* triniobium aluminide in #223, free-standing (110) slab, 1.01 nm thick,, 11 atomic layers, both faces Nb-terminated and cut 0.92 Å above the next Al layer, 300 K, current along [001]: PBEsol + non-self-consistent spin-orbit coupling on rescaled r²SCAN geometries (remark: not checked against measurements; functionals differ widely on its moments) width-normalized ballistic conductance 6.53 G₀/nm, Sharvin conductance per unit cross section GSh/A 0.504 ×10¹⁵ S/m², conductance per unit cross section relative to bulk in the ballistic limit 0.558, conductivity relative to bulk at the same constant relaxation time 0.354
* TaN in Fm-3m, free-standing 0.44 nm thick (100) film, 2 atomic layers, 300 K, current along [011]: PBEsol on rescaled r²SCAN geometries (remark: not checked against measurements) Sharvin conductance per unit width with EF shifted by -0.2 eV 9.72 G₀/nm, Sharvin conductance per unit width with EF shifted by -0.1 eV 10.0 G₀/nm, Sharvin conductance per unit width with EF shifted by +0.1 eV 10.7 G₀/nm, Sharvin conductance per unit width with EF shifted by +0.2 eV 10.9 G₀/nm
* gold in #225, free-standing (111) slab, 1.19 nm thick,, 5 atomic layers, with 6.8 F atoms/nm² adsorbed in an ordered layer on the top face, 300 K, current along [1-21]: RPBE on rescaled r²SCAN geometries (remark: not checked against measurements) width-normalized ballistic conductance 11.2 G₀/nm, Sharvin conductance per unit cross section GSh/A 0.719 ×10¹⁵ S/m², conductance per unit cross section relative to bulk in the ballistic limit 0.860, conductivity relative to bulk at the same constant relaxation time 0.720, G_bal/G_bal,clean along the same crystal direction 0.863